{"formula": "WO3 (tungsten trioxide)", "sg": "P6", "case": "temperature: 300", "xc": "r2SCAN+U", "maximum directional κL at room temperature from the r2SCAN+U phonon Boltzmann transport equation [W/m·K]": 7.99, "average lattice thermal conductivity of the isotopically pure crystal at room temperature (BTE, r2SCAN+U) [W/m·K]": 4.20, "four-phonon contribution to the total scattering rate of heat-carrying phonons at room temperature (BTE, r2SCAN+U) [%]": 7.1, "r2SCAN+U BTE phonon MFP at 50% thermal conductivity accumulation at room temperature [nm]": 9.5, "r2SCAN+U phonon thermal conductivity in the a direction at room temperature from Boltzmann transport theory [W/m·K]": 2.20, "lattice contribution to the thermal conductivity along b at room temperature (Peierls–Boltzmann equation, r2SCAN with a Hubbard U correction) [W/m·K]": 2.20}
{"formula": "Ba3O", "sg": "P63/mcm", "xc": "r2SCAN+rVV10", "volume [A^3/atom]": 42.6}
{"formula": "BaLu2O4", "sg": "Pnma", "xc": "r2SCAN", "max. AOFM for longitudinal acoustic waves [10⁻¹⁵ s³/kg]": 0.54, "largest Brillouin scattering figure of merit n⁷p²/ρv [10⁻⁹ m² s/kg]": 28.0, "pressure derivative of the average refractive index (dn/dP) [10⁻³ per GPa]": 2.20, "max. stress optical coefficient (SOC) [per TPa]": 1.32}
{"formula": "Ho3S4", "sg": "I-43d", "xc": "r2SCAN", "remark": "4f moments left out", "net magnetic moment μ [Bohr magnetons per atom]": 0.00}
{"formula": "Th3Sb4", "sg": "I-43d", "xc": "r2SCAN", "ρ_calc [g cm⁻³]": 9.26, "E_compound − E_competing phases [meV atom⁻¹]": -88, "atomization energy per atom [eV atom⁻¹]": 5.09}
{"formula": "Te2Se", "sg": "P21/c", "case": "temperature: 300, bands: hse06, carriers: holes, doping: 19", "xc": "r2SCAN's bands fitted to HSE06's (with spin-orbit coupling)", "band-gap energy of the bands employed, from HSE06 with spin-orbit coupling (SOC) [eV]": 1.15}
{"formula": "In5AsSe6", "sg": "C2", "xc": "r2SCAN+rVV10", "net magnetic moment μ [Bohr magnetons per atom]": 0.00}
{"formula": "CaGe2B2O8", "sg": "P-3", "case": "temperature: 300", "xc": "Boltzmann equation in PET-MAD, on a structure that the potential relaxed and DFT didn't", "mean phonon thermal conductivity κph at room temperature from the Peierls-Boltzmann equation with a learned interatomic potential [W/m·K]": 3.20, "MLIP-BTE lattice thermal conductivity κL in the best-conducting direction at room temperature [W/m·K]": 3.41, "MLIP-BTE phonon thermal conductivity at room temperature, minimised over all directions [W/m·K]": 2.79, "κL,max/κL,min at room temperature (MLIP, BTE)": 1.22, "direction-averaged LTC in the isotopically pure limit at room temperature (MLP-based phonon BTE) [W/m·K]": 3.24, "mean ratio of phonon linewidth to phonon frequency at room temperature from the Boltzmann equation with MLIP force constants [%]": 4.50}
{"formula": "K2SrBeI4Br2", "sg": "Cmc21", "case": "temperature: 300", "xc": "r2SCAN", "lattice thermal conductivity along [001] at room temperature obtained by solving the BTE with r2SCAN force constants [W/m·K]": 0.34}
{"formula": "Ta3AsSe2", "sg": "P-62m", "xc": "PBEsol", "net magnetic moment μ [Bohr magnetons per atom]": 0.00}
{"formula": "LaNbO4 (lanthanum niobate)", "sg": "P21/c", "xc": "r2SCAN", "G [GPa]": 60, "Young's modulus E [GPa]": 156}
{"formula": "KLaMn2O6", "sg": "Fm-3m", "xc": "r2SCAN+U", "E_form [eV atom⁻¹]": -2.36}
{"formula": "Sc2H2S", "sg": "P-3m1", "case": "spin-orbit: if heavy", "xc": "linear response in r2SCAN", "electron-phonon coupling constant λ": 0.15}
{"formula": "TiVN2", "sg": "R-3m", "xc": "r2SCAN", "net magnetic moment μ [Bohr magnetons per atom]": 0.00}
{"formula": "CaLaMg2Au3Te2", "sg": "P4/nmm", "xc": "r2SCAN", "energy width of the hyperbolic regime [eV]": 0.48, "CIE 1976 a,b chroma": 17, "perceptual lightness L*": 79, "a*": -3, "b* value": 17, "smallest principal plasma frequency ħω_p [eV]": 0.16}
{"formula": "HgSbTeO6", "sg": "P312", "xc": "r2SCAN+rVV10", "bulk modulus [GPa]": 99}